First-principles data

r2SCAN+rVV10 gives perovskite (BaTiO3)_8 containing 4 Ba-site Sr and 4 Ti-site Hf (single SQS, zero stress, space group P1) (remark: not checked against measurements) an effective coordination number of Sr of 10.9, a largest displacement of Sr from its ideal site of 0.14 Å, a mean bond length of Ti of 1.950 Å, a shortest bond of Ti of 1.839 Å, an effective coordination number of Ti of 5.3 and a largest displacement of Ti from its ideal site of 0.16 Å.